DFT results

compound & symmetry & functional & volume [Å³/atom] \\
\hline
FePtPdCu & F-43m, #216 & EAM (force field) & 12.7 \\